First-principles data

ZnPtO₂ (space group P4₂/mmc, tetragonal); r2SCAN meta-GGA; shear modulus: 35 GPa; Young's modulus: 98 GPa
metallic silver (space group C2/m, monoclinic); r2SCAN+rVV10; density: 10.34 g/cm³; energy above competing phases: 50 meV/atom; cohesive energy: 3.12 eV/atom; states at Fermi level: 0.25 per eV per atom [experimental value: Ag (Fm-3m): density 10.5 g/cm³ (bulk), cohesive energy 68.3 kcal/mol]
α-samarium(III) molybdate; HSE06 hybrid DFT; formation energy: -2.5 eV per atom [experimental value: Sm2Mo3O12 (orthorhombic, Pba2): formation enthalpy -4276 kJ/mol]
Mg₂HgZnSe₄(1 0 2) surface (space group I4̄2m, tetragonal); r2SCAN+rVV10; surface energy: 0.5 J/m²
K₃BaSc₄AsSe₇ (space group Cm, monoclinic), point defect V_Se (q = 0); r2SCAN meta-GGA; change of the net moment by a vacancy: 0.00 μB
tungsten sulfide selenide (space group P6₃mc, hexagonal); HSE06+D3; volume: 18 Å³ per atom
ScTe (space group P-3m1); r2SCAN+rVV10; net magnetic moment: 0.0 μB per atom
SrLaMgTaO6 (space group Pc); r2SCAN meta-GGA; shear modulus: 83 GPa; Young's modulus: 210 GPa
LiZnBe₂AlS₅ (space group Cmc2₁, orthorhombic); r2SCAN+rVV10; formation energy: -1.2 eV per atom
LiSrSb (space group Pnma, orthorhombic); r2SCAN meta-GGA; shear modulus: 28 GPa; Young's modulus: 66 GPa
Pr₂ZnO₄ (space group P4₂/ncm, tetragonal); HSEsol (remark: 4f levels left out); theoretical band gap: 2.8 eV
Lu₃YO₆ (space group R3̄, rhombohedral); PBE0; net magnetic moment: 0.0 μB per atom
LaTaNi₂Si₂ (space group P3̄m1, trigonal); r2SCAN meta-GGA; net magnetic moment: 0.0 μB per atom
KZr₅Se₆ (space group P6̄m2, hexagonal); GGA-PBEsol; net magnetic moment: 0.0 μB per atom
Ca₆Hf₁₃N₁₉ (space group R3̄, rhombohedral), isolated O solute atom; r2SCAN meta-GGA; heat of solution of O on N's site: -7.73 eV; heat of solution of O on N's site at saturation: -1.32 eV; change of volume by one atom of O on N's site: -2.8 Å³
MgB2C2 (space group Cmce); HSE06 hybrid DFT; theoretical band gap: 1.9 eV
Al4Ge3O12 (space group P2/m); derived from a search for surface states (r2SCAN) (remark: may differ on a face or cut of like energy); share of the crystal's semilocal gap that the face keeps: 80 %
Y6Co2Zn (space group Immm); r2SCAN meta-GGA; mean energy of a set of vacancies: 1.42 eV
CsNi4Ge3 (space group P4/mmm); r2SCAN+rVV10; volume: 18 Å³ per atom
Mn₂Ti₂F₁₅ (space group P2₁, monoclinic); r2SCAN+U+rVV10 (remark: the magnetic order is undecided); largest atomic moment: 3.26 μB; magnetisation: 0.29 T; lead of parallel spins over the best other order: 0.0 meV per magnetic atom
Zr2Ir (space group I4/mcm), (321) surface; r2SCAN meta-GGA; work function: 3.6 eV
Si₃C₃H₄ (space group Imm2, orthorhombic); HSE06 hybrid DFT; theoretical least direct gap: 3.51 eV
OsSbSe (space group P2₁/c, monoclinic), elements: metals; r2SCAN+rVV10; energy of the cheapest swap of two unlike atoms: 5.51 eV
LiSr₂₃Zr₄O₃₂ (space group Cm, monoclinic); PBE0 (remark: the magnetic order is undecided); net magnetic moment: 0.0 μB per atom
Ni₃VW₂O₁₂ (space group P2/c, monoclinic); r2SCAN meta-GGA; net magnetic moment: 0.3 μB per atom
Zr5Ag2Sb (space group I4/mcm); r2SCAN+rVV10; shear modulus: 31 GPa; Young's modulus: 84 GPa
Cs2Ba2Ca3H8S2 (space group I4/mmm), (110) surface; r2SCAN meta-GGA; surface energy: 0.5 J/m²
Hg₄Ir₄O₁₃ (space group F4̄3m, cubic); r2SCAN meta-GGA; bulk modulus: 172 GPa
Ca2PdSe (space group R-3m); r2SCANh; net magnetic moment: 0.0 μB per atom
MnZnSb (space group P2₁/m, monoclinic); r2SCAN meta-GGA; volume: 19 Å³ per atom
KY3Hf4Sb2Te2O24 (space group P-3); r2SCAN meta-GGA; formation energy: -2.7 eV per atom
NaRhSeS(101̄7) surface (space group R3m, rhombohedral); r2SCAN+rVV10 (remark: may be polar); surface energy: 0.8 J/m²